Calculated properties

1. hexagonal Ca-Zn-Sn compound CaZnSn (No. 194): DFT (LDA) formation enthalpy -0.5 eV/atom